DFT results

1. Mg₃BeGa₅ in #150, (112̄2)-oriented surface, slab: large: the study of adsorption in BEEF-vdW (on RPBE's structures) σ_BEEF-vdW(ΔE_ads(Cl)) 0.16 eV, BEEF-vdW ensemble standard deviation of the OH adsorption energy 0.31 eV, Bayesian error estimate (BEEF-vdW) for the difference in chlorine and OH adsorption energies 0.23 eV